{"formula": "Si0.5Ge0.5(100)-(2×1) with one Cl per dimer atom", "case": "etch step (*Ge)2GeCl2 → the surface without it + GeCl2(g) (GeCl2 leaving; once the site has reacted with 1 Cl2), at a site where one Ge atom starts bonded to Cl at 2.14, Cl at 2.25, Ge at 2.43, Ge at 2.53 Å, 1.22 nm² cell", "xc": "transition-state theory on HSE06-D3(BJ)//r2SCAN+rVV10 with a ωB97M-V cluster correction", "remark": "r2SCAN+rVV10 missed its lab check on barriers; a lower path may exist; includes the strain of a crowded layer; one random arrangement of the alloy", "log10(k/s⁻¹) from the start of the reaction path at 25 °C": -3.8, "log10(k/s⁻¹) from the start of the reaction path at 250 °C": 3.7, "log10(k/s⁻¹) from the start of the reaction path at 600 °C": 7.8}
{"formula": "α-cristobalite SiO2(101) surface with a single-silanol density of 4.9 nm⁻²", "case": "reaction O-Si(nPr)(OMe)2* + H2O → O-Si(OH)(OMe)2* + C3H8 (co-reactant's ligand exchange; following O-H* + Si(nPr)(OMe)3 → O-Si(nPr)(OMe)2* + MeOH; the grafted Si is bonded to one O of the surface), lateral cell area of 1.63 nm²", "xc": "transition-state theory on rev-vdW-DF2//r2SCAN+rVV10", "remark": "r2SCAN+rVV10 missed its lab check on barriers; a higher saddle may lie on the way", "log10 of the surface reaction rate constant in s⁻¹, starting from the adsorbed state, at 300 °C": -6.5, "log10 of the surface reaction rate constant in s⁻¹, starting from the adsorbed state, at 400 °C": -3.7}
{"formula": "Si(100)-(2×1) with one Si–NH2 and one Si–H on every dimer (same-side NH2 ordering along the row)", "case": "reaction N-H* + BCl3 → N-BCl2* + HCl (first ligand exchange), lateral cell size 1.18 nm²", "xc": "transition-state theory on HSE06-D3(BJ)//r2SCAN+rVV10 with a ωB97M-V cluster correction", "remark": "r2SCAN+rVV10 missed its lab check on barriers; the products lie above the transition state", "base-10 logarithm of the forward reaction rate constant (s⁻¹) from the adsorbed complex at 100 °C": 7.3, "base-10 logarithm of the forward reaction rate constant (s⁻¹) from the adsorbed complex at 200 °C": 8.4, "base-10 logarithm of the forward reaction rate constant (s⁻¹) from the adsorbed complex at 300 °C": 9.1, "base-10 logarithm of the forward reaction rate constant (s⁻¹) from the adsorbed complex at 400 °C": 9.6}